- an extra Sr atom in organosilicate glass (SiCOH) with CH2 as a quarter of its bridges, charge +2, mean over cells: DD-PBE0 on r2SCAN geometries (remark: not checked against measurements; the glass is a bond-switching model) diffusion barrier for 10 Å of travel starting at the global-minimum site 1.53 eV
- gas-phase reaction Co(tmeda)Cl2 → CoCl2 + tmeda, tmeda: tetramethylethylenediamine: RPBE//PBE0-D3(BJ) (remark: not checked against measurements) reaction enthalpy at 298 K 121.8 kJ/mol
- amorphous ternary oxide containing indium and gallium in a mole ratio of 1 to 1, In atom (bonded to 6 O at 2.12 to 2.37 Å), defect-free quenched configuration #4: LAK on r2SCAN geometries (remark: such values missed their lab check, which had only other elements; a learned potential made the glass) C_Q(¹¹⁵In) -173 MHz
- (101̄4) surface of CoCl₂, reaction Co* + 2 Cl* + TMEDA(g) → Co vacancy + CoCl2(TMEDA)(g) (TMEDA = tetramethylethylenediamine) at a top Co atom (originally bonded to 5 Cl), A = 1.49 nm² per surface cell: r2SCAN+rVV10 (remark: not checked against measurements) overall reaction energy per removed atom 0.47 eV
- Si0.5Ge0.5(100)-(2×1), with one H on each dimer atom, reaction Ge-H* + PH3 → Ge-PH2* + H2, 1.22 nm² cell, gas at 10 Pa: transition-state theory on HSE06-D3(BJ)//r2SCAN+rVV10 (remark: r2SCAN+rVV10 missed its lab check on sticking probabilities; one random arrangement of the alloy; with estimated vibrations) log10 of the net rate per site in s⁻¹ at 150 °C, ignoring competing reactions -20.9, log10 of the net rate per site in s⁻¹ at 250 °C, ignoring competing reactions -16.7, log10 of the net rate per site in s⁻¹ at 350 °C, ignoring competing reactions -13.8, log10 of the net rate per site in s⁻¹ at 450 °C, ignoring competing reactions -11.7
- reaction RuO(MeCp)* → RuO* + (MeCp)* on Ru(0001): harmonic transition-state theory on rev-vdW-DF2 (remark: this method missed its lab check on barriers; DFT didn't follow the whole path) decadic logarithm of the forward rate coefficient in s⁻¹ at 200 °C 1.2, decadic logarithm of the forward rate coefficient in s⁻¹ at 300 °C 3.1, decadic logarithm of the forward rate coefficient in s⁻¹ at 400 °C 4.5, log10 of the reverse rate constant in s⁻¹ at 300 °C, per site at unit coverages 1.2
- heavily Al-doped 4H-SiC (P6_3mc) with 2.08% substitution on the Si sublattice (1.0×10²¹ cm⁻³), periodic array of neutral dopants, site beside 4 C (hexagonal), at the undoped r2SCAN lattice, site symmetry 3m: r²SCAN (remark: not checked against measurements; another form is close in energy, and other methods may prefer it) spin-orbit correction to the Fermi level's depth below the valence band maximum of the undoped host with rigid bands at the same hole density 0.004 eV
- Al (aluminum) [Fm3̄m, #225], freestanding [111]-oriented nanowire, 1.58 nm in diameter,, 85-atom repeat unit, axial transport at 300 K: RPBE on rescaled r2SCAN geometries (remark: not checked against measurements) conductance in the ballistic limit 21.4 G₀, Sharvin conductance per unit cross section GSh/A 0.819 ×10¹⁵ S/m², specific ballistic conductance (G/A) divided by its bulk value 0.561, (σ/τ)/(σ/τ)_bulk at equal constant τ 0.331